LuScGe2 in Amm2, #38 by TPSS -> density of electronic states g(E) within roughly 0.2 eV on either side of the Fermi level 0.447 states/eV per atom, average Fermi velocity 5.077 10⁵ m/s
Hf2ZrVN4 in P4mm, #99 by r2SCAN+SOC (remark: not the ground state) -> density of electronic states g(E) within roughly 0.2 eV on either side of the Fermi level 0.509 states/eV per atom, maximum absolute m_orb over all atomic sites 0.003 μ_B
Heusler LiRhGa2 by SG4 -> density of electronic states g(E) within roughly 0.2 eV on either side of the Fermi level 0.369 states/eV per atom, average Fermi velocity 8.431 10⁵ m/s, orientationally averaged unscreened plasma frequency 7.401 eV, orientationally averaged ρλ figure of merit 8.071 10⁻¹⁶ Ω m²
Mg3In in P63/mmc, #194, at the lattice parameters of Ti3In by vdW-DF-cx -> density of electronic states g(E) within roughly 0.2 eV on either side of the Fermi level 0.397 states/eV per atom
Ti4MoCu3 in P4mm, #99 by LDA -> density of electronic states g(E) within roughly 0.2 eV on either side of the Fermi level 0.889 states/eV per atom
Ga4N3As in P3m1, #156, [1-100] axis strained uniaxially by -3% by PBEsol -> density of electronic states g(E) within roughly 0.2 eV on either side of the Fermi level 0.151 states/eV per atom, energy relative to the unstrained structure 5.797 meV/atom, uniaxial tensile stress (negative in compression) -5.093 GPa
MoTa2W3 in Amm2, #38 by TM -> density of electronic states g(E) within roughly 0.2 eV on either side of the Fermi level 0.446 states/eV per atom
InAlP2 in Pmmn, #59 by LDA -> density of electronic states g(E) within roughly 0.2 eV on either side of the Fermi level 0.466 states/eV per atom
ScZr4Tl in Cmmm, #65 by PBEsol -> density of electronic states g(E) within roughly 0.2 eV on either side of the Fermi level 1.105 states/eV per atom, shear modulus (VRH average) 32.47 GPa, Young's modulus E in the Hill approximation 86.72 GPa, Hill-averaged Poisson ratio 0.336, polycrystalline longitudinal sound velocity 4.129 km/s, isotropic aggregate V_S 2.055 km/s
purple plague (AuAl2) in Fm-3m, #225, biaxially strained by -1.5% in the (111) plane, cell otherwise fixed by SCAN -> density of electronic states g(E) within roughly 0.2 eV on either side of the Fermi level 0.285 states/eV per atom, average Fermi velocity 11.35 10⁵ m/s, energy relative to the unstrained structure 7.725 meV/atom, mean biaxial stress (tension positive) -4.655 GPa
ZrIrPtZn in I-4m2, #119 by HSE06 -> density of electronic states g(E) within roughly 0.2 eV on either side of the Fermi level 0.249 states/eV per atom, average Fermi velocity 9.014 10⁵ m/s
PtCd3 in P4/mmm, #123 by LDA -> density of electronic states g(E) within roughly 0.2 eV on either side of the Fermi level 0.312 states/eV per atom
Ge5Sn3 in R3m, #160 by HISS -> density of electronic states g(E) within roughly 0.2 eV on either side of the Fermi level 0.025 states/eV per atom
TiGaB in P-6m2 by r2SCAN -> density of electronic states g(E) within roughly 0.2 eV on either side of the Fermi level 0.147 states/eV per atom, shear modulus (VRH average) 106.1 GPa, Young's modulus E in the Hill approximation 262.1 GPa, C11 331.6 GPa, C12 163.0 GPa, C13 71.46 GPa
Pt3Se4Te2 in P3m1, #156, [11-20] axis strained uniaxially by -0.8% by HSEsol -> density of electronic states g(E) within roughly 0.2 eV on either side of the Fermi level 0.214 states/eV per atom
CoNiAgIr in Pmm2, #25 by PBEsol -> density of electronic states g(E) within roughly 0.2 eV on either side of the Fermi level 1.389 states/eV per atom, average Fermi velocity 2.079 10⁵ m/s, spin polarization P close to the Fermi level -37.85 %, maximum site-projected spin moment 1.652 μ_B